Computed values

The (010) surface plane of AuAsTe [Cm] (6.0 Å slab) was studied in r²SCAN (remark: doubtful: it includes the strain energy of another functional's geometry), where its surface formation energy equals 0.36 J/m^2.
The (110) surface plane of WRuO<sub>5</sub> [Pmma] (6.7 Å slab) was studied in r²SCAN+rVV10, where its surface formation energy equals 1.82 J/m^2.
Within HSE, the (001) surface plane of In<sub>2</sub>AuPd<sub>8</sub> [Immm] (6.0 Å slab) is found to have a DOS within ~0.2 eV of E<sub>F</sub> of 0.383 states/eV per atom.
The (010) surface plane of ordered GaP<sub>0.5</sub>As<sub>0.5</sub> [P2<sub>1</sub>/m] (5.9 Å slab) was studied in r²SCAN, where its surface formation energy equals 0.91 J/m^2.
The (101) surface of Ba5Mg4Ga [P4/mmm] (8.1 Å film) was studied in HSEsol+SOC (remark: doubtful), where its DOS within ~0.2 eV of E<sub>F</sub> equals 0.945 states/eV per atom.
CaO4Cl2 [Ccce] was studied in r²SCAN+D3(BJ), where its calculated band-gap energy equals 2.91 eV.
Within sX-LDA, Pd substituting for In in zinc-blende InSb [F-43m] (1 in 16) (remark: doubtful) is found to have a net magnetic moment of the simulation cell (spin only) of 1 μ_B and a largest on-site spin moment of 0.143 μ_B.
Neutral antisite Au on the Sn sublattice (Au<sub>Sn</sub>) (site 4 of 4) in Sn<sub>8</sub>Cu<sub>5</sub>Au<sub>3</sub> [P-3m1] (48-atom host supercell) was studied in r²SCAN+D3(BJ), where its DOS within ~0.4 eV of E<sub>F</sub> equals 0.327 states/eV per atom.